Calculated properties

We ran r2SCAN ΔSCF on r2SCAN+rVV10 geometries on an N atom (in C4H12N2Sn; bonded to 2 C and Sn) of the adsorbed product of the step O-H* + O-Sn(NMe2)3* → (O)2Sn(NMe2)2* + HNMe2 (earlier: Sn(NMe2)4 binds at O-H and loses NMe2 as HNMe2) on amorphous SiO2 with 4.1 OH per nm² (coverage 0.69 per nm²) (remark: not checked against measurements; one small patch, and a learned potential made the glass; the surface is metastable, as it has a lower form; the product may have lower forms) and found that its core-level N 1s binding-energy shift (relative to N bonded to 2 C and Sn in gaseous Sn(NMe2)4) is 0.93 eV, its initial-state part of the N 1s shift (relative to N bonded to 2 C and Sn in gaseous Sn(NMe2)4) is 1.47 eV and its final-state (screening) part of the N 1s shift (relative to N bonded to 2 C and Sn in gaseous Sn(NMe2)4) is -0.54 eV. We ran r2SCAN ΔSCF on interstitial Ir in beta-Si3N4 in P63/m (charge -1, atom: N with 3 Si at 1.73 to 1.82 Å and 1 Ir at 2.15 Å, 2.2 Å from the defect) (remark: such values missed their lab check) and found that its core-level N 1s binding-energy shift (relative to the same site in the perfect crystal) is -0.29 eV, its core-level N 1s binding-energy shift (relative to the mean over N's sites in the perfect crystal) is -0.19 eV, its initial-state part of the N 1s shift (relative to the same site in the perfect crystal) is 0.20 eV and its final-state (screening) part of the N 1s shift (relative to the same site in the perfect crystal) is -0.49 eV.